RPA@r²SCAN gives LaYAl2 (Fm-3m) (remark: doubtful: it includes the strain energy of another functional's geometry) a relative energy E_rel (reference: P4/mmm structure) of 6.19 meV atom⁻¹.

GGA-PBEsol predicts that CsScS2 (P63/mmc) (P = 0.5 GPa) has a volume per atom of 24.6 Å3/atom.

DD-r²SCANH gives PbTi2SnO6 (Amm2) (-1.5% strain applied along the [100] axis) a calculated minimum vertical band gap of 2.938 eV.

HSE06 hybrid DFT predicts that CsY2TlTe4 (P-6m2) ((0001) biaxial strain, ε∥ = +2.4%, ε⊥ = 0) has a calculated minimum vertical band gap of 2.651 eV, a hole effective mass (harmonic mean over directions) of 0.656 m_e, an E_strain of 8.683 meV atom⁻¹ and an average in-plane stress (tensile positive) of 1.518 GPa.